First-principles data

Q: What does r2SCAN meta-GGA give for Nb₃Sn₂Ti₃ (Pmm2, no. 25)?
A: The d_NN(Nb–Nb) is 2.59 Å, the first-neighbor distance r(Ti–Nb) is 2.64 Å, the d_NN(Ti–Ti) is 2.65 Å, the first-neighbor distance r(Ti–Sn) is 2.93 Å and the first-neighbor distance r(Nb–Sn) is 2.94 Å.

Task: estimate the r2SCAN meta-GGA result for MgNiTiZn (F4̄3m, no. 216).
Answer: first-neighbor distance r(Mg–Zn) 2.66 Å and first-neighbor distance r(Ti–Ni) 2.66 Å

Task: estimate the r2SCAN+rVV10 result for C₁₄H₂₁NO₂S (P1, no. 1).
Answer: first-neighbor distance r(H–N) 1.02 Å, first-neighbor distance r(C–H) 1.08 Å, d_NN(C–C) 1.39 Å and first-neighbor distance r(O–S) 1.44 Å

Task: estimate the r2SCAN+rVV10 result for SbTe₃Y₄ (I4/mmm, no. 139).
Answer: first-neighbor distance r(Y–Sb) 3.00 Å and first-neighbor distance r(Y–Te) 3.07 Å

Task: estimate the r2SCAN+rVV10 result for C₁₄H₁₄BrNO₅ (P2₁, no. 4).
Answer: first-neighbor distance r(C–H) 1.08 Å, first-neighbor distance r(C–O) 1.21 Å, first-neighbor distance r(O–N) 1.22 Å, d_NN(C–C) 1.38 Å and first-neighbor distance r(C–Br) 1.90 Å

Task: estimate the r2SCAN meta-GGA result for CaPd₉Y₂ (P4/mmm, no. 123).
Answer: first-neighbor distance r(Y–Pd) 2.87 Å, d_NN(Pd–Pd) 2.88 Å and first-neighbor distance r(Ca–Pd) 2.90 Å

Task: estimate the r2SCAN+rVV10 result for CuPtS₄ (C2/c, no. 15).
Answer: d_NN(S–S) 2.09 Å, first-neighbor distance r(Cu–S) 2.25 Å and first-neighbor distance r(Pt–S) 2.28 Å

Q: What does r2SCAN+rVV10 give for I₄InRb (R3c, no. 161)?
A: The first-neighbor distance r(In–I) is 2.72 Å and the first-neighbor distance r(Rb–I) is 3.63 Å.